DFT results

rhombohedral barium strontium ruthenium selenide (Ba₂SrRuSe₆) (R-3) / DFT-r2SCAN (remark: doubtful: it includes the strain energy of another functional's geometry) / E_f -1.24 eV atom⁻¹
monoclinic aluminum sulfide (Al₃S₄) (C2/m) / RPA@r2SCAN / E_f -1.18 eV atom⁻¹
K2Ba2SbBi (P4mm) / DFT-PBEsol / E_f -0.65 eV atom⁻¹
Ir2GaB (Cmcm) / DFT-PBEsol / E_f -0.31 eV atom⁻¹
monoclinic C₆HF₂N₃O₆ (C2) / rVV10 / E_f -0.31 eV atom⁻¹
C4H6Cl10Sn4 (P-1) / PET-MAD-S 1.6+D3(BJ) (machine-learned potential) / E_f -0.61 eV atom⁻¹
rhombohedral Au-Ga compound Au₆Ga (R-3) / DFT-r2SCAN (remark: doubtful: it includes the strain energy of another functional's geometry) / E_f -0.01 eV atom⁻¹
orthorhombic GaB₂P₃ (Imm2) / PBEsol+D3(BJ) (remark: doubtful: it includes the strain energy of another functional's geometry) / E_f -0.27 eV atom⁻¹
orthorhombic Cs₂HfI₃Cl₃ (Fmm2) / DFT-PBEsol / E_f -1.78 eV atom⁻¹
SrAu4Sb4 (I4/m) / DFT-HSE06 (remark: doubtful: it includes the strain energy of another functional's geometry) / E_f -0.29 eV atom⁻¹
rhombohedral antimony sulfide (R-3c) / DFT-r2SCAN / E_f -0.22 eV atom⁻¹; vs experiment: Sb2S3 (amorphous): formation enthalpy -147.3 kJ/mol (298 K, orange)
monoclinic hafnium molybdenum tin sulfide (HfMoSn₂S₈) (C2/m) / BEEF-vdW (remark: doubtful: it includes the strain energy of another functional's geometry) / E_f -0.69 eV atom⁻¹